Calculated properties

compound	space group	case	functional	result
ilmenite-type CuVO3	R-3	(0001) surface	DFT (r2SCAN)	specific surface energy 0.54 J/m^2
LaNiGa	#62	-	DFT (r2SCAN)	D_calc 7.56 g cm⁻³; decomposition energy (negative if stable) 41 meV per atom; cohesive energy 4.38 eV atom⁻¹; density of states at the Fermi level 0.62 per eV per atom